formula  symmetry  method  result
Cd2SiAs2Br2  P-4m2  HSE  calculated least direct gap 0.99 eV; calculated band gap with spin-orbit coupling 0.90 eV
Ba6La2Al3IrO15  Cmc21  HSE  calculated least direct gap 4.12 eV; calculated band gap with spin-orbit coupling 3.88 eV
RaGe2O5  P-1  HSE  calculated least direct gap 4.65 eV; calculated band gap with spin-orbit coupling 4.53 eV; density 6.61 g/cm³; energy above competing phases 95 meV/atom
CaTi2O5  Cmcm  r²SCAN  calculated least direct gap 3.25 eV
Tl2TiSi3O9  P63/m  r²SCAN+rVV10  calculated least direct gap 3.31 eV
BaZrSe3 (barium zirconium selenide)  Pnma  HSE  calculated least direct gap 0.97 eV; calculated band gap with spin-orbit coupling 0.90 eV
MgSO4 (magnesium sulphate)  Cmcm  r²SCAN  calculated least direct gap 6.67 eV
Rb2HfO2(O2)  C2/c  HSE  calculated least direct gap 5.46 eV